First-principles data

(001)-oriented Ca3Hf5C5O3 surface (No. 123); r²SCAN; surface energy: 0.63 J/m2
Mg2TeSe (R3m), (11-20) surface; r²SCAN; surface energy: 0.40 J/m2
Ta3Co3GaSiAs (C222), (001) surface, no spin; r²SCAN (remark: may be polar); surface energy: 2.93 J/m2
(100)-oriented gallium monoarsenide surface (No. 62); r²SCAN+rVV10; surface energy: 0.43 J/m2; vs experiment: GaAs (zinc-blende, F-43m): surface energy 0.86 J/m² ((110) face)
(001)-oriented K5La4HO8 surface (No. 2); r²SCAN (remark: may be polar); surface energy: 0.62 J/m2
(102)-oriented Mo3GaSi5 surface (No. 62); r²SCAN; surface energy: 1.83 J/m2
NaCuBeSnS4 (I-4), (211) surface; r²SCAN (remark: may be polar); surface energy: 0.44 J/m2
(001)-oriented ThNiGe2 surface (No. 63), without spin polarization; r²SCAN; surface energy: 1.16 J/m2
(101)-oriented Be2SiC2 surface (No. 137); r²SCAN; surface energy: 1.86 J/m2
(001)-oriented La2PbSb3Se2 surface (No. 12); r²SCAN+rVV10; surface energy: 0.28 J/m2
TiCu24Al7 (Fm-3m), (100) surface; r²SCAN; surface energy: 1.68 J/m2
(100)-oriented Ga2Al7 surface (No. 71); r²SCAN; surface energy: 0.87 J/m2